First-principles data

formula & symmetry & case & theory & remark & result \\
\hline
Ba2P7Br & P21/m & As substituting for P (site 5 of 5), 1 in 28 & HSE06 hybrid DFT & - & ΔE$_{sub}$ 0.19 eV \\
trigonal CuPd$_{6}$AuSn$_{4}$ & P$\bar{3}$m1 & (10$\bar{1}$0) facet, 7.8 Å thick film & r2SCAN meta-GGA & - & mean distance to the closest neighbouring atom 2.674 Å; slab thickness between the outermost nuclei 6.874 Å; minimum nearest-neighbour distance 2.616 Å \\
tetragonal Mg$_{4}$ScSe$_{5}$ & I4/mmm & - & DFT (PBEsol) & - & average volume per atom 20.2 Å^3/atom \\
AlInSi2S6 & P312 & - & DD-r²SCANH & - & calculated band gap E$_{g}$ 3.07 eV \\
monoclinic LaSeS & Cm & - & N12 & doubtful & directional harmonic mean hole mass ⟨1/m$_{h}$*⟩⁻¹ 0.650 m_0 \\
rhombohedral MgLa$_{2}$HfO$_{6}$ & R$\bar{3}$ & (11$\bar{2}$0) facet, 11.4 Å thick film & DFT (PBEsol) & - & calculated lowest direct band-gap energy E$_{dir}$ 3.883 eV \\
orthorhombic scandium tantalate & Pmn2$_{1}$ & (1 0 0) facet, 3.9 Å thick film & r2SCAN meta-GGA & - & surface formation energy 0.52 J/m^2 \\
hexagonal Sr$_{2}$Ag$_{3}$In$_{6}$ & P$\bar{6}$2m & (10$\bar{1}$0) facet, 7.3 Å thick film & HSE06 hybrid DFT & doubtful & density of electronic states g(E) within roughly 0.2 eV on either side of the Fermi level 0.285 states/eV per atom \\
tetragonal Ti$_{4}$SiBi$_{2}$ & I4/mcm & (1 0 1) facet, 11.1 Å thick film & MACE-MPA-0 (machine-learned potential) & - & surface formation energy 1.34 J/m^2 \\
trigonal Hf$_{3}$NbS$_{8}$ & P$\bar{3}$m1 & phosphorus incorporated on the sulfur sublattice (site 3 of 4), 1 of 24 replaced & vdW-DF3-opt2 & doubtful: it includes the strain energy of another functional's geometry & ΔE$_{sub}$ 2.80 eV \\
monoclinic Rh$_{2}$As$_{2}$TeSe & P2$_{1}$ & - & DFT (PBEsol) & - & directional harmonic mean hole mass ⟨1/m$_{h}$*⟩⁻¹ 0.297 m_0; polycrystalline shear modulus in the Voigt-Reuss-Hill approximation 83.15 GPa; isotropic Young's modulus in the Voigt–Reuss–Hill (VRH) scheme 209.0 GPa; frequency of the highest optical mode at Γ in the computed cell 271.6 cm-1; mixing energy relative to RhAsTe and RhAsSe in the P213 structure 23.76 meV per atom; Hill-averaged Poisson ratio 0.257 \\
trigonal Zr$_{3}$NiCu$_{2}$Al$_{3}$ & P31m & zinc incorporated on the copper sublattice, 1 of 6 replaced & DFT (PBEsol) & - & ΔE$_{sub}$ -0.14 eV \\
orthorhombic Sr$_{3}$In$_{2}$Sn$_{2}$ & Immm & - & PET-MAD-S 1.6 (machine-learned potential) & - & average volume per atom 34.0 Å^3/atom \\
rhombohedral Co$_{4}$NiCu$_{2}$ & R3m & - & WC & - & net spin moment 1.01 Bohr magnetons per atom \\
monoclinic Cd$_{3}$Zn$_{3}$S$_{4}$Se$_{2}$ & Cm & - & DFT (PBEsol) & - & formation energy per atom -0.68 eV/atom \\
In2TeS4 & C2/m & - & PET-MAD-S 1.6+D3(BJ) (machine-learned potential) & doubtful: the cell and its end members may not have kept one structure & mixing energy relative to In$_{2}$Te$_{5}$ and In$_{2}$S$_{5}$ in the C2/m structure -135.8 meV per atom \\
tetragonal TaNbO$_{5}$ & P4/nmm & - & HSE06 hybrid DFT & - & average volume per atom 14.1 Å^3/atom \\
tetragonal NbRh$_{2}$Cu & P4/mmm & neutral niobium-on-copper antisite, relative to the pure elements, supercell of 32 atoms & PET-OMat-S (machine-learned potential) & - & ΔE$_{f}$ 0.35 eV \\
zinc aluminate spinel & - & ruthenium incorporated on the aluminum sublattice, 1 of 8 replaced & DFT (PBEsol) & - & ΔE$_{sub}$ 6.59 eV \\
trigonal PtSeTe & P3m1 & neutral platinum vacancy defect (site 3 of 5), cell size N$_{atoms}$ = 45 & r²SCAN+D3(BJ) & - & density of electronic states g(E) within roughly 0.4 eV on either side of the Fermi level 0.354 states/eV per atom \\
orthorhombic ZrTi$_{2}$Pt$_{4}$Si$_{4}$ & Imm2 & - & DFT (PBEsol) & - & density of electronic states g(E) within roughly 0.4 eV on either side of the Fermi level 0.472 states/eV per atom; polycrystalline shear modulus in the Voigt-Reuss-Hill approximation 84.75 GPa; isotropic Young's modulus in the Voigt–Reuss–Hill (VRH) scheme 222.8 GPa; frequency of the highest optical mode at Γ in the computed cell 488.6 cm-1; mixing energy relative to Zr$_{3}$Pt$_{4}$Si$_{4}$ and Ti$_{3}$Pt$_{4}$Si$_{4}$ in the Immm structure 28.75 meV per atom; Hill-averaged Poisson ratio 0.315 \\
orthorhombic Ti$_{3}$SiO & Cmcm & nitrogen incorporated on the oxygen sublattice, 1 of 6 replaced & HSE06 hybrid DFT & - & density of electronic states g(E) within roughly 0.4 eV on either side of the Fermi level 0.333 states/eV per atom \\
Ga5N2As3 & C2 & neutral Ga vacancy (site 3 of 3), 30-atom cell & r²SCAN+D3(BJ) & - & calculated maximum gap around the Fermi energy 0.234 eV; calculated energy gap between occupied and unoccupied states 0.000 eV \\
rhombohedral Hf$_{4}$Ti$_{3}$C$_{3}$N$_{4}$ & R3m & - & PET-OMat-S (machine-learned potential) & - & bulk modulus 244 GPa \\